Task: estimate the r2SCAN+rVV10 on rescaled r2SCAN geometries result for the bound Cl–vacancy pair, with the vacancy on the C site, in HfC (space group Fm-3m) (Cl adjacent to 6 Hf) (remark: not checked against measurements).
Answer: Eb of interstitial Cl to the vacancy (no ZPE, Eb > 0 for attraction) 5.46 eV and Cl–vacancy binding energy (relative to interstitial Cl, positive for attraction, with r2SCAN ZPE correction) 5.46 eV